First-principles data

r2SCAN+rVV10 with HSE06 band edges run on rhombohedral Mg1 Se1 Te1 Zn1 [R3m], point defect N_{Se}, at the allowed chemical potentials that minimize its formation energy finished: defect formation energy at the valence band maximum (q = 0) = 1.96 eV, defect formation energy at the valence band maximum (q = -1) = 2.07 eV
r2SCAN+rVV10 with HSE06 band edges run on monoclinic Cd1 Cu2 Ge1 Se3 Te1 [Cm], point defect F_{Te}, at the allowed chemical potentials that minimize its formation energy finished: defect formation energy at the valence band maximum (q = +1) = 0.99 eV, defect formation energy at the valence band maximum (q = -1) = 2.14 eV
r2SCAN with HSE06 band edges run on BaNbSbO6 [P-31c], Ba vacancy, in the growth that favours it most (remark: further charges may be stable) finished: defect formation energy at the valence band maximum (q = 0) = 5.72 eV, defect formation energy at the valence band maximum (q = -1) = 5.89 eV, defect formation energy at the valence band maximum (q = -2) = 7.35 eV
r2SCAN+rVV10 with HSE06 band edges run on CdSnP2 chalcopyrite, point defect In_{Cd}, at the allowed chemical potentials that minimize its formation energy (remark: further charges may be stable) finished: defect formation energy at the valence band maximum (q = +1) = -0.64 eV, defect formation energy at the valence band maximum (q = 0) = 0.56 eV
r2SCAN+rVV10 with HSE06 band edges run on CsErZnSe3 [Cmcm], Zn on Er's site, in the growth that favours it most finished: defect formation energy at the valence band maximum (q = +1) = 1.06 eV, defect formation energy at the valence band maximum (q = 0) = 1.16 eV, defect formation energy at the valence band maximum (q = -1) = 1.99 eV
r2SCAN with HSE06 band edges run on zinc-blende BeSe, point defect Li_{Be}, at the allowed chemical potentials that minimize its formation energy (remark: further charges may be stable) finished: defect formation energy at the valence band maximum (q = 0) = 1.14 eV, defect formation energy at the valence band maximum (q = -1) = 1.89 eV
r2SCAN with HSE06 band edges run on tetragonal S4 Se1 Zn5 [I-4m2], point defect Al_{Zn}, 4e site, x = 0, y = 0, z = 0.4, in the growth limit that most favours the defect finished: defect formation energy at the valence band maximum (q = +1) = -1.79 eV, defect formation energy at the valence band maximum (q = 0) = 1.22 eV, defect formation energy at the valence band maximum (q = -1) = 4.72 eV
r2SCAN with HSE06 band edges run on SrZnF4 [I41/a], Zn on Sr's site, in the growth that favours it most (remark: further charges may be stable) finished: defect formation energy at the valence band maximum (q = 0) = 1.13 eV
r2SCAN with HSE06 band edges run on triclinic K4 O4 Sn1 [P-1], point defect Er_{K}, 2i site at (0.27, 0.01, 0.94), under the growth conditions most favorable for the defect (remark: further charges may be stable) finished: defect formation energy at the valence band maximum (q = +2) = -3.88 eV
r2SCAN with HSE06 band edges run on triclinic K3Ge(OH)S3·H2O [P-1], point defect V_{H}, 2i, frac. coords. 0.36 0.08 0.38, atomic μ fixed by the host's decomposition phases (remark: further charges may be stable) finished: defect formation energy at the valence band maximum (q = 0) = 1.96 eV, defect formation energy at the valence band maximum (q = -1) = 2.93 eV
r2SCAN with HSE06 band edges run on Hg6Si2O7 [C2/m], Cl on O's site, site 8j at 0.19 0.18 0.26, in equilibrium with the phases into which the crystal would decompose finished: defect formation energy at the valence band maximum (q = +1) = 1.20 eV, defect formation energy at the valence band maximum (q = 0) = 3.10 eV, defect formation energy at the valence band maximum (q = -1) = 4.78 eV
r2SCAN with HSE06 band edges run on delafossite CuGaO2 [R-3m], Pr on Cu's site, in the growth that favours it most (remark: further charges may be stable) finished: defect formation energy at the valence band maximum (q = +2) = 1.65 eV